Simulation summary

transition-state theory on r2SCAN on r2SCAN+rVV10 geometries gives one H2O molecule in amorphous GeS2 (remark: not checked against measurements; a learned potential made the glass; uncertain by an order of magnitude or more; a real film may be far more permeable; in some cells a lower path may be missing, or what the saddle joins is unconfirmed, or the barrier is only a lower bound for its path, or one of the path's saddles is unconfirmed, so the barrier may be too low, or the top is approximate, as no saddle converged) a median log10 gas permeability over 5 cells (mol·m⁻¹·s⁻¹·Pa⁻¹, dilute limit, 200 °C) of -17.0 and a median log10 gas permeability over 5 cells (mol·m⁻¹·s⁻¹·Pa⁻¹, dilute limit, 400 °C) of -16.4.